r2SCAN gives CrNiAs2 [P-3m1] a formation energy of -0.29 eV per atom.